Simulation summary

formula, space group, system, method, remark, result
Mn3Co5Ni2, P4/mmm, "Ir_Co center (site 3 of 3), 20% Ir", PBEsol+DMFT, not the ground state, largest persistent d-electron local moment in the paramagnet 2.970 μB; maximum equal-time d-shell moment 3.279 μB
Ca2MgCu4Si3, C222, "Y_Ca center, 1 in 6", r2SCAN+SOC, doubtful: it includes the strain energy of another functional's geometry, ΔE_sub -0.88 eV
Sn3GeS4Se4, Pm, "2D slab, 1 layer", HSE06+D3, -, calculated Eg 1.29 eV
KTlI2, R-3m, -, r2SCAN, -, formation energy per atom -1.35 eV per atom
MgCu5Ga2, P4/mmm, "neutral O interstitial, 32-atom cell", LDA, -, DOS within ~0.4 eV of EF 0.254 states/eV per atom
SnPt3Se8, C2/m, -, r2SCANh, -, calculated widest band gap in the vicinity of the Fermi level 0.516 eV; calculated occupied-unoccupied gap 0.516 eV
In2Te5, P1, "Mn_In center (site 2 of 2), 1 in 8", MACE-MPA-0+D3(BJ) (machine-learned potential), doubtful, ΔE_sub 0.60 eV
BaSrCd2Cr4O16, P-4m2, -, PBEsol, doubtful: the cell and its end members may not have kept one structure, SrCdCr2O8–BaCdCr2O8 mixing energy (I-4m2 endmembers as reference) 3.396 meV atom⁻¹
La2NiAu3Ge4, P-4m2, "neutral Ge vacancy (site 2 of 3), 30-atom cell", AM05, -, DOS within ~0.4 eV of EF 0.525 states/eV per atom
Cs4Pb3GeSb4, Cm, -, PET-MAD-S 1.6+D3(BJ) (machine-learned potential), -, polycrystalline transverse sound velocity 1.481 km/s; Debye temperature derived from elastic moduli 142.1 K
Zr3S2Se4, -, "neutral V_Zr center (next to 4 S and 2 Se) in a sheet, 27-atom cell", mBEEF, doubtful, electron affinity (EA) 4.88 eV
ZnNbF6, P312, "neutral F_i center, 24-atom cell, from the pure elements", r2SCAN+SOC, doubtful: it includes the strain energy of another functional's geometry, formation energy -3.82 eV
MgPt5Al2, I4/mmm, "(100) surface, 10.0 Å film", HSE12, doubtful: it includes the strain energy of another functional's geometry, γ_surf 1.82 J/m²
SrPd4In, F-43m, "neutral Sr_In center, 24-atom cell, from the pure elements", PBEsol, -, formation energy -0.65 eV
WAlO4, C2/m, "Pd_Al center, 1 in 8", PBEsol+DMFT, -, largest persistent d-electron local moment in the paramagnet 0.733 μB; maximum equal-time d-shell moment 1.229 μB
LaCrF6, Fm-3m, -, optPBE-vdW, -, formation energy per atom -3.53 eV per atom
RhMn2NiSe8, C2/m, -, PBEsol+DMFT, not the ground state, largest persistent d-electron local moment in the paramagnet 3.114 μB; maximum equal-time d-shell moment 3.359 μB
K2Cd3SnP4, Cm, "(010) surface, 8.6 Å film", PET-MAD-S 1.6+D3(BJ) (machine-learned potential), -, γ_surf 0.69 J/m²
InAlPAs, P-4m2, "Cd_Al center, 12.5% Cd", HSE06, "doubtful: the k-mesh, or the interpolation on it, may be too coarse", calculated widest band gap in the vicinity of the Fermi level 1.529 eV
Ca4In2O, I4_1/amd, "Pb_Ca center (13-fold site), 1 in 16", MACE-MPA-0 (machine-learned potential), -, ΔE_sub 0.76 eV
InGaWO6, P-42_1m, "(100) surface plane, 9.4 Å film", mBEEF, doubtful: it includes the strain energy of another functional's geometry, γ_surf 0.84 J/m²
ScNi6P4, P-6m2, "neutral Ni vacancy (4-fold site), 33-atom cell, from the pure elements", r2SCAN, -, formation energy 0.89 eV
Li4Fe3CoO8, C2/m, "neutral V_O center (site 2 of 3), 32-atom cell", PBEsol, -, average outward displacement of the defect's nearest neighbors 0.035 Å; largest atomic shift in the host crystal 0.206 Å
CdZn4Se4Te, I-4m2, -, PET-OMAD-S (machine-learned potential), -, formation energy per atom -0.58 eV per atom
In3SeF7, -, 2D slab, HISS, doubtful, electron affinity (EA) 3.84 eV
LuAlNb2O8, P1, "Ta_Nb center (6-fold site), 1 in 6", HSE06, -, ΔE_sub -0.63 eV
PdCoGe, P-62m, "neutral Co_Ge center (next to 3 Co, 2 Ge and 6 Pd), 27-atom cell, from the pure elements", MACE-MPA-0 (machine-learned potential), not the ground state, formation energy 1.02 eV
CaCo2Sb2, I4/mmm, "(100) surface plane, 8.5 Å film", optPBE-vdW, doubtful: it includes the strain energy of another functional's geometry, γ_surf 0.90 J/m²
CaLa2Ir, R3m, "Zr substituting for La (site 1 of 2), 1 in 14", r2SCAN, -, DOS within ~0.4 eV of EF 0.987 states/eV per atom
Ti3SnC, Cmcm, "neutral He_i center, 30-atom cell", r2SCAN, -, DOS within ~0.4 eV of EF 0.599 states/eV per atom
BaCaCdAs2, Cmc2_1, "La_Ba center, 1 in 6", r2SCAN, -, calculated widest band gap in the vicinity of the Fermi level 1.062 eV; calculated occupied-unoccupied gap 0.000 eV
Ti2Al, I4/mmm, "Pb_Al center, 1 in 9", r2SCAN, -, DOS within ~0.4 eV of EF 0.869 states/eV per atom